[r2SCAN] GeO2/Ge(001) interface with Al substituting the Ge of a dangling bond backed by two Ge and one O, 0.8 Å into the Ge from interface 1 (remark: one site in one model; the defect moves or rebonds away from this site; not checked against measurements): passivation reaction energy (negative if exothermic) exchanging atoms with fcc Al and Ge (Fermi level at mid-gap of Ge) = -2.66 eV